Simulation summary

Crystal, Symmetry, Method, Reflectivity at 450 nm [%], Reflectivity at 550 nm [%], Reflectivity at 633 nm [%], Reflectivity at 650 nm [%]
Ni4CBi2, I4/mmm, r2SCAN meta-GGA, 59, 58, 58, 58